r²SCAN+U gives Mo2MnBa3O9 (C2, No. 5) a Vzz(Mn) of 0.97 ×10²¹ V/m², an EFG asymmetry (Mn) of 0.56, an unsigned quadrupole coupling constant (QCC) of Mn of 7.72 MHz, a max. NQR freq. (Mn) of 2.20 MHz, a Vzz(Mo) of -4.50 ×10²¹ V/m² and an EFG asymmetry (Mo) of 0.57.

r²SCAN gives Al2Pd8Se (C2/m, No. 12) a Vzz(Al) of 0.37 ×10²¹ V/m², an EFG asymmetry (Al) of 0.88, an unsigned quadrupole coupling constant (QCC) of Al of 1.30 MHz, a max. NQR freq. (Al) of 0.350 MHz, a Vzz(Se) of 3.22 ×10²¹ V/m² and an EFG asymmetry (Se) of 0.79.

r²SCAN+rVV10 predicts that ScCd2CsBr8 (C2/m, No. 12) has a Vzz(Cs) of -6.26 ×10²¹ V/m², an EFG asymmetry (Cs) of 0.76, an unsigned quadrupole coupling constant (QCC) of Cs of 0.519 MHz, a max. NQR freq. (Cs) of 0.104 MHz, a Vzz(Cd) of -9.54 ×10²¹ V/m² and an EFG asymmetry (Cd) of 0.56.

r²SCAN predicts that Au9Ni4Zr11 (Cmmm, No. 65) has a Vzz(Ni) of 4.89 ×10²¹ V/m², an EFG asymmetry (Ni) of 0.39, an unsigned quadrupole coupling constant (QCC) of Ni of 19.1 MHz and a max. NQR freq. (Ni) of 9.81 MHz.

r²SCAN+U predicts that Rb2NpCl6 (Fm-3m) has a Vzz(Rb) of 0.00 ×10²¹ V/m², a Vzz(Np) of 0.00 ×10²¹ V/m², a Vzz(Cl) of 2.69 ×10²¹ V/m², an EFG asymmetry (Cl) of 0.00, an unsigned quadrupole coupling constant (QCC) of Cl of 5.32 MHz and a max. NQR freq. (Cl) of 2.66 MHz.

r²SCAN+rVV10 gives RbInAl2I8 (P-3) a Vzz(Rb) of 0.21 ×10²¹ V/m², an EFG asymmetry (Rb) of 0.00, an unsigned quadrupole coupling constant (QCC) of Rb of 0.679 MHz, a max. NQR freq. (Rb) of 0.340 MHz, a Vzz(In) of -1.94 ×10²¹ V/m² and an EFG asymmetry (In) of 0.00.

r²SCAN gives ScFe2Si2 (Pbcm) a Vzz(Sc) of 1.93 ×10²¹ V/m², an EFG asymmetry (Sc) of 0.17, an unsigned quadrupole coupling constant (QCC) of Sc of 10.3 MHz and a max. NQR freq. (Sc) of 2.19 MHz.

r²SCAN+rVV10 gives TiMoTe3F (P3m1) a Vzz(Ti) of 0.177 ×10²¹ V/m², an EFG asymmetry (Ti) of 0.00, an unsigned quadrupole coupling constant (QCC) of Ti of 1.06 MHz, a max. NQR freq. (Ti) of 0.226 MHz, a Vzz(Mo) of -5.87 ×10²¹ V/m² and an EFG asymmetry (Mo) of 0.00.

r²SCAN gives Pt2PdLa4 (C2/m, No. 12) a Vzz(Pd) of -13.7 ×10²¹ V/m², an EFG asymmetry (Pd) of 0.57, an unsigned quadrupole coupling constant (QCC) of Pd of 219 MHz and a max. NQR freq. (Pd) of 62.2 MHz.

r²SCAN gives LuHS (P-6m2, No. 187) a Vzz(Lu) of 8.25 ×10²¹ V/m², an EFG asymmetry (Lu) of 0.00, an unsigned quadrupole coupling constant (QCC) of Lu of 696 MHz, a max. NQR freq. (Lu) of 149 MHz, a Vzz(H) of -0.61 ×10²¹ V/m² and an EFG asymmetry (H) of 0.00.

r²SCAN+rVV10 predicts that K2Th2PuTe6 (C2/m) has a Vzz(K) of -0.67 ×10²¹ V/m², an EFG asymmetry (K) of 0.07, an unsigned quadrupole coupling constant (QCC) of K of 0.973 MHz, a max. NQR freq. (K) of 0.487 MHz, a Vzz(Th) of 1.75 ×10²¹ V/m² and an EFG asymmetry (Th) of 0.25.

r²SCAN+rVV10 predicts that Zr4BaSe8 (R-3m, No. 166) has a Vzz(Ba) of -7.73 ×10²¹ V/m², an EFG asymmetry (Ba) of 0.00, an unsigned quadrupole coupling constant (QCC) of Ba of 44.1 MHz and a max. NQR freq. (Ba) of 22.1 MHz.